We ran r2SCAN+rVV10 on originally bare GaN(10-10) in which 4.1 N per nm² were replaced by 3 F apiece (surface area of 0.99 nm² per cell) and found that its vacuum level shift relative to the unmodified surface, referenced to the electrostatic potential deep in the slab is 2.49 eV.